Calculated properties

K₃ScCl₆ (R3̄) by revTPSS (remark: doubtful) => direction-averaged hole mass mh (harmonic mean) 8.029 mₑ
LiTaRuSn (F4̄3m) by DFT (r2SCAN) => direction-averaged hole mass mh (harmonic mean) 0.598 mₑ
InAl2S3 (C2/m) by r2SCAN+D3(BJ) => direction-averaged hole mass mh (harmonic mean) 1.281 mₑ
NaRhSe₂ (R3m) by mBEEF (remark: doubtful) => direction-averaged hole mass mh (harmonic mean) 1.763 mₑ
CdZnAlIn3O8 (R3m) by DFT-PBEsol (remark: doubtful) => direction-averaged hole mass mh (harmonic mean) 1.287 mₑ
SrYAgS₂Se (Cmcm) by r2SCAN+rVV10+SOC => direction-averaged hole mass mh (harmonic mean) 0.570 mₑ
ZnIn₄P₄S (R3m) by DFT-PBEsol => direction-averaged hole mass mh (harmonic mean) 0.158 mₑ, isotropic shear modulus μ (Hill approximation) 31.32 GPa, Hill Young's modulus EH 81.25 GPa, elastic stiffness constant C11 115.4 GPa, elastic stiffness constant C12 45.98 GPa
Sr₄N₂HBr (R3̄m) by MS1 (remark: doubtful) => direction-averaged hole mass mh (harmonic mean) 5.060 mₑ